{"formula": "WMo2Se2Te4", "sg": "P-6m2", "case": "-4.5% biaxial strain in the (0001) plane, other dimensions held", "xc": "r2SCAN+rVV10", "energy relative to the unstrained structure [meV/atom]": 61.92, "mean in-plane stress (negative in compression) [GPa]": -9.865}
{"formula": "Co3PtSi4", "sg": "R3", "xc": "PET-OMat-S (machine-learned potential)", "C44 [GPa]": 70.97, "Poisson's ratio (Hill)": 0.337, "aggregate compressional wave velocity V_P [km/s]": 6.008, "speed of sound (shear waves, polycrystal) [km/s]": 2.978, "elastic-constant Debye temperature T_D [K]": 437.0}
{"formula": "Ti2W3CN4", "sg": "P3m1", "xc": "DFT-HSE06", "mean density of states in a window of roughly ±0.2 eV centred on E_F [states/eV per atom]": 0.312}
{"formula": "Ba4Cu2Sb3P", "sg": "Cm", "xc": "PET-MAD-S 1.6 (machine-learned potential)", "cell volume per atom [Å3/atom]": 32.9}
{"formula": "MgSc2SiN4", "sg": "I-42m", "xc": "DFT (LDA)", "calculated band gap [eV]": 2.41}
{"formula": "B2 RuAl", "sg": "Pm-3m", "case": "-4.5% uniaxial strain along [111], other dimensions held", "xc": "DFT-PBEsol", "remark": "without LO-TO splitting", "top zone-centre optical mode [cm⁻¹]": 399}
{"formula": "MoSSe", "sg": "Cm", "xc": "DFT (LDA)", "formation energy per atom [eV/atom]": -0.89}
{"formula": "Ag2ZnSiSe3S", "sg": "Pmn21", "xc": "PET-OMat-S+D3(BJ) (machine-learned potential)", "incompressibility [GPa]": 59}
{"formula": "NiCu2", "sg": "P-3m1", "xc": "DFT-HSE06", "remark": "without LO-TO splitting", "top zone-centre optical mode [cm⁻¹]": 248}
{"formula": "cubic Rb2SiF6", "sg": "Fm-3m", "xc": "DFT-PBEsol", "lowest zone-center optical phonon frequency (negative if imaginary) [cm⁻¹]": 68.51}
{"formula": "MnFe2Ga3", "sg": "Cmmm", "xc": "DFT-r2SCAN", "magnetization M [Bohr magnetons per atom]": 1.14}
{"formula": "A15 Ta3Au", "sg": "Pm-3n", "case": "+0.5% biaxial strain in the (001) plane", "xc": "MACE-MPA-0 (machine-learned potential)", "lowest zone-center optical phonon frequency (negative if imaginary) [cm⁻¹]": 52.61}
{"formula": "AgSn2", "sg": "Fm-3m", "case": "+1.6% biaxial strain in the (111) plane, other dimensions held", "xc": "HSEsol", "energy relative to the unstrained structure [meV/atom]": 5.022, "mean in-plane stress (negative in compression) [GPa]": 2.013}
{"formula": "CaMgTl2Br3Cl3", "sg": "P1", "xc": "GW (G0W0@PBEsol)", "remark": "doubtful: the cells may differ in a second way, such as a distortion that only some of them made, so their differences needn't come from the stated change", "calculated band gap [eV]": 5.19}
{"formula": "Ta5Mo3", "sg": "Im-3m", "xc": "r2SCAN-L", "cell volume per atom [Å3/atom]": 17.2}
{"formula": "Ir4SeS3F4", "sg": "R3m", "xc": "rVV10", "incompressibility [GPa]": 57}
{"formula": "Ta4Cr3", "sg": "P6/mmm", "case": "+3.6% uniaxial strain along [0001], other dimensions held", "xc": "DFT (LDA)", "mean density of states in a window of roughly ±0.2 eV centred on E_F [states/eV per atom]": 0.851}
{"formula": "YPt2NiB", "sg": "P4/mmm", "xc": "DFT-r2SCAN", "formation energy per atom [eV/atom]": -0.68}
{"formula": "NaAlSe2", "sg": "P-3m1", "xc": "DFT-HSE06", "lowest zone-center optical phonon frequency (negative if imaginary) [cm⁻¹]": 121.6}
{"formula": "Mo2RhCo", "sg": "Pmmm", "case": "+2.4% uniaxial strain along [001]", "xc": "DFT-HSE06", "lowest zone-center optical phonon frequency (negative if imaginary) [cm⁻¹]": 147.1}
{"formula": "Sr2OI2", "sg": "Ibam", "xc": "DFT-PBEsol", "static ε_r": 10.4}
{"formula": "Ag4Br3I", "sg": "Pm-3m", "xc": "DFT-HSE06", "ω_max(Γ) of the simulation cell [cm⁻¹]": 113.8}
{"formula": "Pd2CuAl4", "sg": "P4/mmm", "xc": "DFT-PBEsol", "remark": "without LO-TO splitting", "top zone-centre optical mode [cm⁻¹]": 328}
{"formula": "NaAg3ZrSe4", "sg": "P-43m", "case": "+2% biaxial strain in the (111) plane", "xc": "DFT-PBEsol", "calculated band gap [eV]": 1.07}